ZrSnS₂Se₂ (Imm2)
functional: MS0
calculated Eg (direct): 0.427 eV

TiTa₂C₂ (Immm)
functional: r2SCAN meta-GGA
formation enthalpy: -0.77 eV atom⁻¹

Ta₂NbWRu₂ (Cmmm), ε = +3% along [001], all other strain components zero
functional: r2SCAN-L
calculated energy gap: 0.00 eV

MgGeN2 (Cm)
functional: r2SCAN meta-GGA
atomic volume: 11.8 Å³/atom

ordered Mg₀.₅Zn₀.₅GeO₃ (C2/c)
functional: G0W0+BSE
index of refraction at 589 nm (excitons included): 1.836

LaSeCl (Pmmn)
functional: rVV10
CBM effective mass: 1.94 m_e

CaScNi₂Ga₂ (P3̄m1)
functional: GGA-PBEsol
c33: 92.89 GPa
c44: 27.72 GPa
νH: 0.326
longitudinal sound speed in the polycrystalline material: 4.675 km s⁻¹
transverse elastic wave velocity in the polycrystal: 2.375 km s⁻¹
Debye temperature ΘD from the average sound velocity: 305.8 K

TiCu3 (Fm-3m)
functional: GGA-PBEsol
remark: without LO-TO splitting
ω_max(Γ): 274 cm^-1

ordered Sn₀.₂₅Ge₀.₇₅Se₂ (C2)
functional: r2SCAN meta-GGA
bulk modulus B: 18 GPa

CaCd₃F₈ (Pm3̄m)
functional: r2SCAN meta-GGA
atomic volume: 13.1 Å³/atom

RbLiZnO₂ (C2/m)
functional: GGA-PBEsol
mean clamped-ion dielectric constant: 3.638
directionally averaged long-wavelength refractive index: 1.907

Zr₃Au (P4/mmm), with the lattice vectors of Nb₃Au
functional: TPSS
DOS near EF (about ±0.2 eV): 1.186 states/eV per atom
mean magnitude of the group velocity on the Fermi surface: 3.332 10⁵ m/s

Ba₂Ir₂CuRhB₄ (C222)
functional: r2SCAN+rVV10
DOS near EF (about ±0.2 eV): 0.438 states/eV per atom

SrCuBiS₃ (Cmcm)
functional: r2SCAN meta-GGA
remark: doubtful
CBM effective mass: 0.41 m_e

Li2YSbTe3Se (Pm)
functional: HSE06 hybrid DFT
calculated energy gap: 1.33 eV

1T-HfS₂ (P3̄m1), +1.5% biaxial strain parallel to (0001)
functional: DFT-LDA
min. optical phonon freq. at Γ (imag. as negative): 153.5 cm^-1